Computed values

Q: What does r2SCAN meta-GGA give for the (110) surface of SrGa2B2O7 in Cmcm (remark: with the H2O and NH3 split)?
A: The H2O adsorption energy minus NH3 adsorption energy on a metal/metalloid cation is -0.50 eV.

Q: What does r2SCAN meta-GGA give for the (010) surface of Sr2La2O5 in Cmce (on: cation) (remark: with the H2O and NH3 split)?
A: The H2O adsorption energy minus NH3 adsorption energy on a metal/metalloid cation is -0.82 eV.

Task: estimate the r2SCAN meta-GGA result for the (131) surface plane of Bi2TeO6 in Cmce, orthorhombic (remark: with the H2O and NH3 split).
Answer: H2O adsorption energy minus NH3 adsorption energy on a metal/metalloid cation -0.34 eV

Task: estimate the r2SCAN+U result for the (10-11) surface plane of Hf2MnMgO6 in R3, rhombohedral (remark: with the H2O and NH3 split).
Answer: H2O adsorption energy minus NH3 adsorption energy on a metal/metalloid cation -0.68 eV